Calculated properties

Formula, System, Theory, Remark, Result
"monoclinic HfO2(001) after amination, with bridge-bonded NH2 at 3.8 nm⁻² and bridge-bonded OH at 3.8 nm⁻²", "O atom (in C6O6W; bonded to C; 3.3 Å above the adsorbate-free surface's top heavy atom; one of 3 alike) of reacted W(CO)6 (turned into C6H2NO6W (with NH2 from the slab, on Hf)), areal coverage of 0.95 per square nanometer", r2SCAN ΔSCF on r2SCAN+rVV10 geometries, "its lab check passed, but had no case like this; the surface is metastable, as it has a lower form; other products may be lower", "O 1s binding energy (referenced to the vacuum level of the adsorbate-free surface, calibrated to one measured line) 537.79 eV; O 1s binding energy shift relative to the substrate peak 3.08 eV; initial-state O 1s chemical shift referenced to the substrate signal 2.50 eV; ΔBE_final(O 1s) vs. substrate peak 0.58 eV"
"GaN in the flat-layer P6_3/mmc-type hexagonal structure (planarity imposed), with Li on 12.5% and Ta on 12.5% of cation sites", "unstressed, disorder represented by a single Ga36Li6Ta6N48 quasirandom cell", DFT-PBEsol, not checked against measurements, total energy relative to the wurtzite structure 183.7 meV per formula unit